Simulation summary

compound & symmetry & system & functional & DOS within ~0.4 eV of E$_F$ [states/eV per atom] \\
\hline
La2FeRuGe2 & P21/m & 2 + 2 superlattice & AM05 & 0.812 \\
D0a Cu$_3$Ti & - & - & r²SCAN+SOC & 0.558 \\
BaLu$_2$O$_2$ & I4/mmm & - & SCAN & 0.457 \\
Sc$_2$AuTl & P4/mmm & - & TM & 0.860 \\